Relaxed structures from a DFT study of Si2Cl6 adsorbed on Si-terminated TaSi2(10-12) precovered with 15.7 F per nm²

They can include metastable forms and reference structures, such as a clean host or a free molecule. Learned potentials proposed many of the starting structures, and made any amorphous part.

A slab (Cl6F24Si62Ta27), relaxed in rev-vdW-DF2 with the first 45 atoms held:
119
Lattice="14.3049 0 0 -4.6427 10.6756 0 0 0 27.5" pbc="T T F"
Si 10.787 1.638 6
Si 6.519 2.264 6.038
Si -0.298 5.197 6
Si 9.74 5.822 6.038
Si 2.923 8.755 6
Si -1.344 9.381 6.038
Si 13.721 0.529 6.488
Si 2.636 4.087 6.488
Si 5.857 7.646 6.488
Ta 8.317 0.564 6.88
Si 4.068 1.101 6.86
Ta 11.538 4.123 6.88
Si 7.289 4.66 6.86
Ta 0.454 7.681 6.88
Si 10.509 8.218 6.86
Ta 0.257 3.004 7.31
Ta 3.478 6.563 7.31
Ta 6.698 10.121 7.31
Ta 1.67 0.107 7.74
Ta 4.891 3.665 7.74
Ta 8.112 7.224 7.74
Si 9.069 3.049 7.759
Si -2.015 6.607 7.759
Si 1.205 10.166 7.759
Si 12.182 1.921 8.132
Si 1.098 5.48 8.132
Si 4.319 9.038 8.132
Si 6.761 2.045 8.581
Si 2.493 2.671 8.62
Si 9.981 5.604 8.581
Si 5.714 6.229 8.62
Si -1.103 9.162 8.581
Si 8.935 9.788 8.62
Si 9.695 0.936 9.069
Si -1.389 4.494 9.069
Si 1.831 8.053 9.069
Si 0.042 1.508 9.442
Si 3.263 5.067 9.442
Si 6.483 8.625 9.442
Ta 4.291 0.971 9.461
Ta 7.512 4.53 9.461
Ta 10.733 8.088 9.461
Ta 10.536 3.411 9.891
Ta -0.548 6.97 9.891
Ta 2.672 10.528 9.891
Ta 11.919 0.517 10.296
Ta 0.845 4.072 10.276
Ta 4.075 7.65 10.303
Si 5.061 3.436 10.382
Si 8.282 6.993 10.38
Si -2.814 10.557 10.375
Si 8.156 2.338 10.742
Si 11.382 5.892 10.727
Si 0.304 9.446 10.709
Si 1.7 6.642 11.118
Si 2.725 2.442 11.186
Si 5.972 6.015 11.22
Si 9.153 9.567 11.191
Si 4.933 10.189 11.217
Si 12.774 3.115 11.272
Si -2.167 8.484 11.638
Si 5.684 1.379 11.671
Si 8.883 4.892 11.657
Ta 0.287 1.355 11.993
Ta 3.506 4.981 12.007
Ta 6.723 8.467 11.985
Si 2.43 9.033 12.046
Si 10.319 1.949 12.098
Si -0.824 5.528 12.147
Ta 3.407 0.236 12.43
Ta 9.862 7.346 12.438
Ta 6.599 3.791 12.494
Ta 7.919 0.8 12.832
Si 1.175 4.353 12.814
Ta 11.17 4.514 12.912
Si 4.302 7.425 12.909
Ta 0.125 8.041 12.869
Si 12.32 0.909 13.041
F 7.166 10.033 13.622
F 0.813 2.928 13.655
Si 2.079 6.514 13.75
F 3.405 1.859 14.045
Si -3.835 10.524 14.03
Si 1.079 10.508 14.002
Si 3.845 3.498 14.079
Si 7.221 7.055 14.069
F 10.029 8.87 14.067
Si 4.202 9.462 14.06
F 6.663 5.478 14.217
F 8.85 6.651 14.323
F 5.453 3.212 14.429
F -2.209 10.214 14.383
Si 8.184 3.224 14.537
F 9.595 4.127 14.549
F -1.322 7.626 14.482
F 11.96 1.444 14.772
Si -2.257 6.217 14.798
F 0.921 8.965 14.787
F 8.792 1.71 14.854
Si 12.194 3.217 15.089
F 5.354 0.662 15.348
F 2.292 6.383 15.346
F 0.307 0.248 15.49
F 3.257 3.819 15.524
F 6.897 7.653 15.508
F 4.669 9.365 15.593
F -0.641 3.022 15.669
F -1.121 5.574 15.759
F 11.025 6.854 15.854
F 7.626 3.606 15.976
F 11.256 3.252 16.384
Cl 4.827 6.046 17.392
Cl 8.124 5.956 18.098
Cl 5.634 2.218 18.157
Si 6.233 5.718 18.851
Si 5.922 3.548 19.686
Cl 5.957 7.066 20.367
Cl 7.565 2.997 20.776
Cl 4.264 3.55 20.888

A slab (Cl6F24Si62Ta27), relaxed in rev-vdW-DF2 with the first 45 atoms held:
119
Lattice="14.3049 0 0 -4.6427 10.6756 0 0 0 27.5" pbc="T T F"
Si 10.787 1.638 6
Si 6.519 2.264 6.038
Si -0.298 5.197 6
Si 9.74 5.822 6.038
Si 2.923 8.755 6
Si -1.344 9.381 6.038
Si 13.721 0.529 6.488
Si 2.636 4.087 6.488
Si 5.857 7.646 6.488
Ta 8.317 0.564 6.88
Si 4.068 1.101 6.86
Ta 11.538 4.123 6.88
Si 7.289 4.66 6.86
Ta 0.454 7.681 6.88
Si 10.509 8.218 6.86
Ta 0.257 3.004 7.31
Ta 3.478 6.563 7.31
Ta 6.698 10.121 7.31
Ta 1.67 0.107 7.74
Ta 4.891 3.665 7.74
Ta 8.112 7.224 7.74
Si 9.069 3.049 7.759
Si -2.015 6.607 7.759
Si 1.205 10.166 7.759
Si 12.182 1.921 8.132
Si 1.098 5.48 8.132
Si 4.319 9.038 8.132
Si 6.761 2.045 8.581
Si 2.493 2.671 8.62
Si 9.981 5.604 8.581
Si 5.714 6.229 8.62
Si -1.103 9.162 8.581
Si 8.935 9.788 8.62
Si 9.695 0.936 9.069
Si -1.389 4.494 9.069
Si 1.831 8.053 9.069
Si 0.042 1.508 9.442
Si 3.263 5.067 9.442
Si 6.483 8.625 9.442
Ta 4.291 0.971 9.461
Ta 7.512 4.53 9.461
Ta 10.733 8.088 9.461
Ta 10.536 3.411 9.891
Ta -0.548 6.97 9.891
Ta 2.672 10.528 9.891
Ta 11.927 0.516 10.296
Ta 0.848 4.072 10.285
Ta 4.076 7.65 10.299
Si 5.06 3.447 10.374
Si 8.28 6.994 10.383
Si -2.82 10.556 10.364
Si 8.163 2.346 10.732
Si 11.381 5.896 10.729
Si 0.302 9.43 10.704
Si 1.702 6.636 11.133
Si 2.736 2.447 11.183
Si 5.963 6.033 11.235
Si 9.161 9.565 11.189
Si 4.961 10.213 11.196
Si 12.784 3.107 11.259
Si 5.703 1.392 11.645
Si -2.183 8.498 11.633
Si 8.889 4.903 11.651
Ta 0.307 1.358 11.991
Ta 3.512 4.953 12
Ta 6.71 8.482 12.015
Si 10.322 1.926 12.069
Si -0.82 5.494 12.123
Si 2.429 9.046 12.12
Ta 3.38 0.242 12.431
Ta 9.856 7.352 12.432
Ta 6.607 3.818 12.48
Ta 7.913 0.866 12.833
Si 1.189 4.363 12.842
Ta 0.102 7.954 12.845
Ta 11.173 4.485 12.902
Si 4.26 7.312 12.883
Si 12.352 0.934 13.028
F 7.297 10.042 13.636
F 0.832 2.918 13.658
Si 4.591 9.455 13.719
Si 0.922 10.319 13.659
Si 2.047 6.509 13.816
Si -3.84 10.524 14.031
F 3.416 1.839 14.084
Si 3.879 3.474 14.054
Si 7.2 7.046 14.102
F 10.013 8.873 14.067
F 6.666 5.444 14.192
F 8.836 6.664 14.321
F 5.48 3.14 14.417
F -1.337 7.594 14.449
F -2.223 10.198 14.395
Si 8.229 3.252 14.507
F 6.549 0.634 14.641
F 9.612 4.188 14.56
F 11.975 1.447 14.778
F 8.916 1.746 14.76
Si -2.264 6.184 14.776
F 0.777 9.134 14.861
Si 12.202 3.204 15.086
F 5.034 9.558 15.267
F 2.348 6.384 15.398
F 0.298 0.252 15.491
F 3.312 3.849 15.497
F 6.854 7.502 15.589
F -0.632 3.026 15.672
F -1.124 5.564 15.751
F 11.016 6.826 15.828
F 7.658 3.544 15.963
F 11.265 3.253 16.383
Cl 4.466 1.027 17.134
Cl 5.144 5.361 17.629
Cl 1.763 2.768 18.096
Si 3.637 2.167 18.64
Si 5.05 3.976 19.132
Cl 6.922 3.22 19.475
Cl 3.523 1.005 20.322
Cl 4.342 4.881 20.826

A slab (Cl6F24Si62Ta27), relaxed in rev-vdW-DF2 with the first 45 atoms held:
119
Lattice="14.3049 0 0 -4.6427 10.6756 0 0 0 27.5" pbc="T T F"
Si 10.787 1.638 6
Si 6.519 2.264 6.038
Si -0.298 5.197 6
Si 9.74 5.822 6.038
Si 2.923 8.755 6
Si -1.344 9.381 6.038
Si 13.721 0.529 6.488
Si 2.636 4.087 6.488
Si 5.857 7.646 6.488
Ta 8.317 0.564 6.88
Si 4.068 1.101 6.86
Ta 11.538 4.123 6.88
Si 7.289 4.66 6.86
Ta 0.454 7.681 6.88
Si 10.509 8.218 6.86
Ta 0.257 3.004 7.31
Ta 3.478 6.563 7.31
Ta 6.698 10.121 7.31
Ta 1.67 0.107 7.74
Ta 4.891 3.665 7.74
Ta 8.112 7.224 7.74
Si 9.069 3.049 7.759
Si -2.015 6.607 7.759
Si 1.205 10.166 7.759
Si 12.182 1.921 8.132
Si 1.098 5.48 8.132
Si 4.319 9.038 8.132
Si 6.761 2.045 8.581
Si 2.493 2.671 8.62
Si 9.981 5.604 8.581
Si 5.714 6.229 8.62
Si -1.103 9.162 8.581
Si 8.935 9.788 8.62
Si 9.695 0.936 9.069
Si -1.389 4.494 9.069
Si 1.831 8.053 9.069
Si 0.042 1.508 9.442
Si 3.263 5.067 9.442
Si 6.483 8.625 9.442
Ta 4.291 0.971 9.461
Ta 7.512 4.53 9.461
Ta 10.733 8.088 9.461
Ta 10.536 3.411 9.891
Ta -0.548 6.97 9.891
Ta 2.672 10.528 9.891
Ta 11.922 0.523 10.296
Ta 0.849 4.089 10.315
Ta 4.076 7.652 10.281
Si 5.042 3.448 10.386
Si 8.277 6.988 10.385
Si -2.81 10.549 10.377
Si 8.158 2.337 10.736
Si 11.389 5.899 10.738
Si 0.3 9.446 10.698
Si 1.68 6.648 11.13
Si 2.718 2.438 11.188
Si 5.96 6.009 11.211
Si 9.159 9.559 11.177
Si 4.956 10.217 11.211
Si 12.789 3.13 11.276
Si 5.679 1.383 11.638
Si 8.883 4.892 11.657
Si -2.165 8.474 11.65
Ta 0.289 1.343 11.977
Ta 3.459 4.975 12.017
Ta 6.712 8.47 12.005
Si 10.321 1.954 12.099
Si -0.797 5.499 12.109
Si 2.429 9.046 12.066
Ta 9.857 7.346 12.443
Ta 3.414 0.223 12.456
Ta 6.595 3.791 12.486
Ta 7.893 0.847 12.83
Si 4.401 7.375 12.831
Ta 11.161 4.511 12.914
Ta 0.143 8.043 12.878
Si 12.339 0.921 13.039
Si 1.171 4.468 13.149
F 0.79 2.833 13.551
F 7.237 10.022 13.614
Si 1.075 10.435 13.738
Si 2.282 6.804 13.833
Si 4.449 9.495 13.848
F 9.954 8.901 14.035
Si -3.844 10.532 14.023
F 3.382 1.859 14.094
Si 3.84 3.498 14.062
Si 7.197 7.025 14.086
F 6.653 5.429 14.178
F 8.827 6.636 14.321
F 5.451 3.146 14.388
F -2.228 10.165 14.389
Si 8.18 3.208 14.54
F -1.146 7.431 14.549
F 9.58 4.127 14.556
F 11.966 1.424 14.745
F 0.839 4.924 14.696
Si -2.344 6.239 14.845
F 8.793 1.697 14.865
F 0.855 9.131 14.862
Si 12.173 3.213 15.11
F 2.667 6.768 15.4
F 5.005 9.491 15.355
F 0.313 0.261 15.488
F 3.35 3.886 15.53
F 6.847 7.494 15.568
F -0.676 2.988 15.71
F 10.967 7.156 15.709
F 7.611 3.597 15.976
F -1.544 5.485 16.036
F 11.191 3.157 16.372
Cl 5.288 1.081 16.91
Cl 5.112 5.363 17.7
Cl 2.25 2.078 17.921
Si 4.204 1.885 18.481
Si 5.187 3.914 19.139
Cl 7.141 3.515 19.6
Cl 4.34 0.593 20.062
Cl 4.193 4.567 20.806

A slab (Cl6F24Si62Ta27), relaxed in rev-vdW-DF2 with the first 45 atoms held:
119
Lattice="14.3049 0 0 -4.6427 10.6756 0 0 0 27.5" pbc="T T F"
Si 10.787 1.638 6
Si 6.519 2.264 6.038
Si -0.298 5.197 6
Si 9.74 5.822 6.038
Si 2.923 8.755 6
Si -1.344 9.381 6.038
Si 13.721 0.529 6.488
Si 2.636 4.087 6.488
Si 5.857 7.646 6.488
Ta 8.317 0.564 6.88
Si 4.068 1.101 6.86
Ta 11.538 4.123 6.88
Si 7.289 4.66 6.86
Ta 0.454 7.681 6.88
Si 10.509 8.218 6.86
Ta 0.257 3.004 7.31
Ta 3.478 6.563 7.31
Ta 6.698 10.121 7.31
Ta 1.67 0.107 7.74
Ta 4.891 3.665 7.74
Ta 8.112 7.224 7.74
Si 9.069 3.049 7.759
Si -2.015 6.607 7.759
Si 1.205 10.166 7.759
Si 12.182 1.921 8.132
Si 1.098 5.48 8.132
Si 4.319 9.038 8.132
Si 6.761 2.045 8.581
Si 2.493 2.671 8.62
Si 9.982 5.604 8.581
Si 5.714 6.229 8.62
Si -1.103 9.162 8.581
Si 8.935 9.788 8.62
Si 9.695 0.936 9.069
Si -1.389 4.494 9.069
Si 1.831 8.053 9.069
Si 0.042 1.508 9.442
Si 3.263 5.067 9.442
Si 6.483 8.625 9.442
Ta 4.291 0.971 9.461
Ta 7.512 4.53 9.461
Ta 10.733 8.088 9.461
Ta 10.536 3.411 9.891
Ta -0.548 6.97 9.891
Ta 2.672 10.528 9.891
Ta 11.926 0.512 10.283
Si 5.025 3.438 10.343
Ta 0.848 4.08 10.287
Ta 4.092 7.653 10.3
Si 8.28 7.02 10.35
Si -2.824 10.555 10.353
Si 8.177 2.354 10.734
Si 11.35 5.888 10.725
Si 0.295 9.459 10.694
Si 2.752 2.476 11.193
Si 5.949 6.042 11.174
Si 1.738 6.664 11.186
Si 9.187 9.613 11.194
Si 12.806 3.074 11.251
Si 4.927 10.238 11.251
Si 8.921 4.93 11.616
Si 5.679 1.375 11.693
Si -2.23 8.481 11.656
Ta 6.776 8.519 11.922
Ta 0.343 1.381 11.979
Ta 3.551 4.932 11.984
Si 10.35 1.886 12.079
Si -0.85 5.436 12.105
Si 2.469 9.007 12.101
Ta 3.343 0.217 12.4
Ta 6.637 3.852 12.39
Ta 9.768 7.366 12.422
Ta 11.138 4.373 12.845
Ta 0.082 7.981 12.784
Ta 7.913 0.975 12.89
Si 1.216 4.512 12.905
Si 12.392 0.874 13.015
Si 4.507 8.037 12.998
Si 7.122 6.39 13.504
F 4 6.46 13.548
F 0.807 2.978 13.604
F 7.264 10.005 13.603
Si 1.023 10.264 13.636
Si -3.854 10.568 14.041
F 3.449 1.786 14.093
Si 3.902 3.418 14.064
F 9.866 8.989 14.148
Si -2.703 6.521 14.176
F 8.677 6.618 14.259
F -2.233 10.147 14.344
F -1.389 7.588 14.42
F 5.497 3.137 14.468
Si 8.04 3.633 14.497
F 9.631 4.152 14.525
Si 4.125 9.826 14.608
F 12.166 1.476 14.75
Si 1.199 6.663 14.78
F 8.335 2.003 14.877
F 6.287 6.469 14.896
Si 12.179 3.272 15.036
F 5.61 0.214 15.137
F 0.414 0.431 15.495
F 3.299 3.845 15.479
F 5.425 10.056 15.525
F -0.656 3.383 15.639
F 2.559 6.561 15.593
F 11.116 6.578 15.709
F 3.073 9.197 15.664
F 0.162 5.986 15.801
F 7.592 4.135 15.941
F 11.245 3.199 16.329
Cl 5.769 2.178 17.8
Cl 4.946 5.899 17.802
Cl 8.249 6.478 17.965
Cl 8.949 2.736 18.662
Si 6.659 5.556 18.87
Si 7.001 3.22 19.072
Cl 6.444 6.351 20.747
Cl 6.56 2.647 20.989

A slab (F24Si60Ta27), relaxed in rev-vdW-DF2 with the first 45 atoms held:
111
Lattice="14.3049 0 0 -4.6427 10.6756 0 0 0 27.5" pbc="T T F"
Si 10.787 1.638 6
Si 6.519 2.264 6.038
Si -0.298 5.197 6
Si 9.74 5.822 6.038
Si 2.923 8.755 6
Si -1.344 9.381 6.038
Si 13.721 0.529 6.488
Si 2.636 4.087 6.488
Si 5.857 7.646 6.488
Ta 8.317 0.564 6.88
Si 4.068 1.101 6.86
Ta 11.538 4.123 6.88
Si 7.289 4.66 6.86
Ta 0.454 7.681 6.88
Si 10.509 8.218 6.86
Ta 0.257 3.004 7.31
Ta 3.478 6.563 7.31
Ta 6.698 10.121 7.31
Ta 1.67 0.107 7.74
Ta 4.891 3.665 7.74
Ta 8.112 7.224 7.74
Si 9.069 3.049 7.759
Si -2.015 6.607 7.759
Si 1.205 10.166 7.759
Si 12.182 1.921 8.132
Si 1.098 5.48 8.132
Si 4.319 9.038 8.132
Si 6.761 2.045 8.581
Si 2.493 2.671 8.62
Si 9.981 5.604 8.581
Si 5.714 6.229 8.62
Si -1.103 9.162 8.581
Si 8.935 9.788 8.62
Si 9.695 0.936 9.069
Si -1.389 4.494 9.069
Si 1.831 8.053 9.069
Si 0.042 1.508 9.442
Si 3.263 5.067 9.442
Si 6.483 8.625 9.442
Ta 4.291 0.971 9.461
Ta 7.512 4.53 9.461
Ta 10.733 8.088 9.461
Ta 10.536 3.411 9.891
Ta -0.548 6.97 9.891
Ta 2.672 10.528 9.891
Ta 11.927 0.516 10.296
Ta 0.849 4.071 10.284
Ta 4.076 7.65 10.298
Si 5.058 3.447 10.375
Si 8.279 6.994 10.382
Si -2.82 10.557 10.363
Si 8.164 2.345 10.731
Si 11.381 5.896 10.728
Si 0.302 9.43 10.704
Si 1.703 6.635 11.133
Si 2.738 2.448 11.188
Si 5.962 6.033 11.234
Si 9.161 9.565 11.188
Si 4.961 10.213 11.196
Si 12.784 3.107 11.258
Si 5.702 1.392 11.645
Si 8.89 4.904 11.649
Si -2.183 8.499 11.633
Ta 0.306 1.359 11.989
Ta 3.512 4.951 12.008
Ta 6.71 8.483 12.014
Si 10.322 1.925 12.069
Si -0.82 5.493 12.122
Si 2.428 9.046 12.12
Ta 3.379 0.244 12.432
Ta 9.856 7.352 12.431
Ta 6.609 3.819 12.476
Ta 7.912 0.867 12.833
Si 1.187 4.361 12.841
Ta 0.102 7.954 12.845
Ta 11.173 4.485 12.9
Si 4.261 7.313 12.883
Si 12.352 0.934 13.029
F 7.298 10.04 13.635
F 0.831 2.916 13.657
Si 4.592 9.457 13.717
Si 0.922 10.32 13.657
Si 2.045 6.509 13.812
Si -3.844 10.523 14.027
F 3.422 1.846 14.109
Si 3.885 3.481 14.079
Si 7.199 7.046 14.101
F 10.014 8.871 14.064
F 6.667 5.442 14.185
F 8.835 6.664 14.319
F 5.493 3.134 14.406
F -1.338 7.594 14.448
F -2.226 10.201 14.395
Si 8.233 3.256 14.502
F 6.54 0.638 14.645
F 9.616 4.19 14.556
F 11.975 1.447 14.774
F 8.913 1.748 14.761
Si -2.267 6.186 14.773
F 0.774 9.135 14.859
Si 12.204 3.207 15.085
F 5.039 9.563 15.263
F 2.341 6.377 15.394
F 0.29 0.248 15.485
F 3.368 3.852 15.542
F 6.851 7.495 15.589
F -0.63 3.024 15.669
F -1.131 5.563 15.749
F 11.012 6.829 15.823
F 7.659 3.555 15.956
F 11.265 3.253 16.379
